regular In-O bond near the amorphous Al2O3/bixbyite In2O3(001) interface, 0.3 Å into the amorphous Al2O3 from interface 1, total charge 0, reaction: In-O + H2 → In-H + H-O by r2SCAN+rVV10 (remark: one path at one site in one model; the bonds that change differ from those named; not checked against measurements) => initial-state energy on the reaction path, measured from the bare neutral site and isolated H2 0.92 eV, transition-state energy relative to the isolated neutral site and gas-phase H2 1.15 eV
a-Al2O3 with a surface OH coverage of 7.2 per nm², reaction O-H* + PH2(tBu) → O-PH2* + isobutane (PH2(tBu) = (tert-butyl)phosphine), 1.11 nm² cell, gas at 10 Pa by transition-state theory on r2SCAN+rVV10 (remark: this method missed its lab check on sticking probabilities; one patch of a glass that a learned potential made; other bonds change too; the slab has a lower form; with estimated vibrations) => log10(A / s⁻¹) for the reaction from the adsorbed state at 250 °C 13.1, log10 of the surface reaction rate constant relative to the adsorbed state, k in s⁻¹, T = 250 °C -14.5
pristine MgO (100) facet, surface Mg atom (bonded to 5 O, and to F of the adsorbate; level with the adsorbate-free surface's top heavy atom; one of 2 alike) beside intact adsorbed CF2, coverage 0.71 per nm² by PBEsol ΔSCF on r2SCAN+rVV10 geometries (remark: its lab check passed, but had no case like this; its calibration, in a metal, may not carry over; at best metastable, as a reacted form is lower) => Mg 2p3/2 XPS peak position on a binding-energy scale zeroed at the adsorbate-free surface's vacuum level and calibrated with one measured line 54.06 eV
D022 HfAl3 (I4/mmm), D022 structure by r2SCAN with spin–orbit coupling + Boltzmann transport (remark: the same calculation in r2SCAN missed its lab check) => phonon-limited electron mean free path at 295 K along the a axis, calculated as ρλ divided by the phonon-limited resistivity 16.3 nm, EMFP at 295 K, ∥ c (ρλ product / phonon-limited resistivity) 16.1 nm, λe along a (current-weighted, T = 295 K) 17.5 nm, c-axis electron mean free path at 295 K (current-weighted average) 16.7 nm
H-terminated Si(100)-(2×1) (one H per dimer atom), band of the bend of SiH bonded to three Si (8 modes per cell) at the reacting site after the step Si-H* + MoCl5 → Si-MoCl4* + HCl, 1.2 nm² cell by r2SCAN+rVV10 (remark: not checked against measurements; this method's intensities are noisy on Si and Ge, and weak ones by twofold or more; the product may have lower forms) => surface-normal component of the infrared intensity per cell 1.0 km/mol
gas-phase reaction Rh(EtCp)(chd) + NH3 → Rh(NH2)(chd) + EtCpH, chd: 1,3-cyclohexadiene by transition-state theory on r2SCAN-D4//PBE0-D3(BJ) (remark: not checked against measurements; the saddle lies below the separated products; the barrier from the reactants' complex may be much higher) => log10(k′/s⁻¹), with k′ the pseudo-first-order rate constant at 100 Pa co-reactant and 200 °C -13.4, log10(k′/s⁻¹), with k′ the pseudo-first-order rate constant at 100 Pa co-reactant and 300 °C -10.7, log10(k′/s⁻¹), with k′ the pseudo-first-order rate constant at 100 Pa co-reactant and 400 °C -8.7
GaN (gallium nitride), interstitial copper, charge +1, no free-carrier scattering, 1e20 defects/cm³, averaged over directions by HSE06 (partly with r2SCAN force constants) + T-matrix and Boltzmann transport (remark: the same calculation in r2SCAN missed its lab check on dopants that give free carriers; the defect's scattering is probably a little low) => LTC at room temperature with a 20 nm boundary MFP 15.3 W/(m K), LTC at room temperature with a 100 nm boundary MFP 31.4 W/(m K), LTC at room temperature with a 1000 nm boundary MFP 58.3 W/(m K)
amorphous SiO2 with a methylated surface, used as a model of SiOCH, having 2.8 Si-CH3 and 1.4 OH per square nanometer, reaction C4H12NSi* + H2O → C4H13NOSi + H* at a full inhibitor layer of bis(dimethylamino)dimethylsilane (bound by SiMe2(NMe2)2 + H* → SiC4H12N* + C2H7N; 0.7 per nm²), 1.45 nm² cell, gas at 10 Pa by transition-state theory on ωB97M-V//r2SCAN+rVV10 (remark: r2SCAN+rVV10 missed its lab check on layers' densities and losses; one patch of a glass that a learned potential made; the slab may have a lower form) => Arrhenius parameter Ea for the rate constant from the adsorbed state at 250 °C 1.60 eV, log10 of the surface reaction rate constant relative to the adsorbed state, k in s⁻¹, T = 250 °C -5.6, log10(k_−1/s⁻¹) for the reverse step at 250 °C -2.9, EA (Arrhenius) for volatile product desorption at 250 °C 0.74 eV, log10(k_des/s⁻¹) of the gaseous product at 250 °C 11.1, log10 of the reaction probability per impingement at T = 250 °C -18.2